{"formula": "ZrRhPd", "sg": "Cm, No. 8", "xc": "r²SCAN", "CIE L*": 77, "CIELAB a*": 2, "yellowness (b*)": 0.00, "CIELAB chroma": 2}
{"formula": "ThSiSe", "sg": "I4/mmm, No. 139", "xc": "r²SCAN", "CIE L*": 66, "CIELAB a*": -2, "yellowness (b*)": -6, "CIELAB chroma": 7}
{"formula": "Ba₃Ag", "sg": "Immm, No. 71", "xc": "r²SCAN", "CIE L*": 72, "CIELAB a*": 3, "yellowness (b*)": 2, "CIELAB chroma": 4}
{"formula": "MgPd₅In₄", "sg": "P4/mmm, No. 123", "xc": "r²SCAN", "CIE L*": 73, "CIELAB a*": 9, "yellowness (b*)": 7, "CIELAB chroma": 11}
{"formula": "Ti₆CO₂N₃", "sg": "C2/m, No. 12", "xc": "r²SCAN", "CIE L*": 85, "CIELAB a*": -2, "yellowness (b*)": 18, "CIELAB chroma": 18}
{"formula": "La₅InAl₅", "sg": "P6̄m2, No. 187", "xc": "r²SCAN", "CIE L*": 81, "CIELAB a*": 0.00, "yellowness (b*)": 0.00, "CIELAB chroma": 0.00}
{"formula": "Zr₂TaAg", "sg": "Pmmm, No. 47", "xc": "r²SCAN", "CIE L*": 82, "CIELAB a*": -4, "yellowness (b*)": 8, "CIELAB chroma": 9}
{"formula": "Ca₃Sn₂N₂", "sg": "P2₁/m, No. 11", "xc": "r²SCAN", "CIE L*": 66, "CIELAB a*": 0.00, "yellowness (b*)": 3, "CIELAB chroma": 3}
{"formula": "ScTaRu", "sg": "I4/mmm, No. 139", "xc": "r²SCAN", "CIE L*": 77, "CIELAB a*": 1, "yellowness (b*)": -2, "CIELAB chroma": 2}
{"formula": "Co₃Ge", "sg": "P6₃/mmc, No. 194", "xc": "r²SCAN", "CIE L*": 82, "CIELAB a*": 1, "yellowness (b*)": 3, "CIELAB chroma": 3}
{"formula": "ZrH2Cl3", "sg": "P63/mmc", "xc": "r2SCAN+rVV10", "CIE L*": 54, "CIELAB a*": 15, "yellowness (b*)": 41, "CIELAB chroma": 43}
{"formula": "Ba₂In₃Sn₂", "sg": "C2/m, No. 12", "xc": "r²SCAN", "CIE L*": 80, "CIELAB a*": 0.00, "yellowness (b*)": -3, "CIELAB chroma": 3}
{"formula": "Ba2Ag3P4", "sg": "Ibam", "xc": "r²SCAN", "CIE L*": 65, "CIELAB a*": -3, "yellowness (b*)": -4, "CIELAB chroma": 5}
{"formula": "La₃Ni₂In₄", "sg": "C2/m, No. 12", "xc": "r²SCAN", "CIE L*": 79, "CIELAB a*": -2, "yellowness (b*)": 2, "CIELAB chroma": 3}
{"formula": "La₄Te₃", "sg": "I4̄3d, No. 220", "xc": "r2SCAN+rVV10", "CIE L*": 73, "CIELAB a*": 16, "yellowness (b*)": 37, "CIELAB chroma": 40}
{"formula": "TiRu₄Sn₃", "sg": "I4/mmm, No. 139", "xc": "r²SCAN", "CIE L*": 77, "CIELAB a*": -1, "yellowness (b*)": -1, "CIELAB chroma": 1}